First-principles data

When an arsenic dopant on an oxygen site (AsO) (site 2 of 2) in tetragonal Pb$_{3}$O$_{4}$ (1 in 16) is calculated with mBEEF, the total spin magnetic moment of the cell is 0.999 μ_B and the highest spin moment of any atom is 0.314 μ_B. We ran r2SCAN on In substituting for Ni in BaNi2As2O8 in R-3 (1 in 8) and found that its total spin magnetic moment of the cell is 13.07 μ_B and its highest spin moment of any atom is 1.675 μ_B.